First-principles data

ZrIn3 (#139), +2.4% (001) biaxial strain, out-of-plane dimension fixed; r²SCAN; lowest Γ-point phonon frequency excluding acoustic modes (imaginary reported as negative) 69.58 cm⁻¹
ordered Mg0.5Hg0.5Se0.75Te0.25 (#156); TASK; electron band mass 0.13 m_e
HgSnBiAs (#24); r2SCAN+SOC; enthalpy of formation 0.04 eV/atom
ordered Mg0.2Hg0.8O (#87), cell parameters taken from MgCd4O5; r²SCAN; lowest Γ-point phonon frequency excluding acoustic modes (imaginary reported as negative) 67.71 cm⁻¹